DFT-LDA gives Zn on the Ge site in SrPdCuGe2 in I-4m2, No. 119 (1 in 10) a D(E) averaged from about 0.4 eV below to about 0.4 eV above EF of 0.449 states/eV per atom.
HSE06 hybrid DFT predicts that a neutral missing Pd atom in MnPd3 in P6_3/mmc, No. 194 (24-atom cell) has a D(E) averaged from about 0.4 eV below to about 0.4 eV above EF of 0.436 states/eV per atom, a spin polarisation near the Fermi level of -41.56 %, a net spin magnetization integrated over the cell of 30.15 μB and a maximum local spin moment of 4.491 μB.
DFT-LDA gives MnFe5Ni6 in P4/mmm, No. 123 (remark: doubtful: the cells may be in different spin or electronic states, so their differences needn't come from the stated change) a D(E) averaged from about 0.4 eV below to about 0.4 eV above EF of 1.119 states/eV per atom, a spin polarisation near the Fermi level of -14.70 % and a maximum local spin moment of 2.539 μB.
HSE06 hybrid DFT predicts that Co on the Cu site (site 2 of 2) in Y2Cu2Te in P-6m2, No. 187 (1 in 12) has a D(E) averaged from about 0.4 eV below to about 0.4 eV above EF of 0.514 states/eV per atom.
DFT (PBEsol) predicts that Si on the N site in Al2NAs in P3m1, No. 156 (1 in 9) has a D(E) averaged from about 0.4 eV below to about 0.4 eV above EF of 0.131 states/eV per atom.
DFT (PBEsol) gives Zr on the Sc site (site 2 of 5) in Sc12FeAl3 in P4/mmm, No. 123 (1 in 24) a D(E) averaged from about 0.4 eV below to about 0.4 eV above EF of 1.274 states/eV per atom, a spin polarisation near the Fermi level of -4.02 %, a net spin magnetization integrated over the cell of 2.796 μB and a maximum local spin moment of 2.330 μB.
HISS gives Ti5VC2N4 in Cm, No. 8 a D(E) averaged from about 0.4 eV below to about 0.4 eV above EF of 0.245 states/eV per atom.
r²SCAN+SOC gives B on the N site (next to 4 Hf, 1 Mo and 1 Ti) in Hf2TiMoN2 in Amm2, No. 38 (1 in 8) a D(E) averaged from about 0.4 eV below to about 0.4 eV above EF of 0.497 states/eV per atom.